Calculated properties

Crystal	Space group	Case	Theory	Remark	Result
InNiO3	R3c	Cd-on-Ni substitution, 1 in 8	DFT (PBEsol)	doubtful	net spin magnetisation per cell 5.993 μB
BeZnSn2As4	I-4	Bi substituting for Sn (site 1 of 2), 1 in 10	r²SCAN+rVV10	-	net spin magnetisation per cell 1 μB; maximum local spin moment 0.097 μB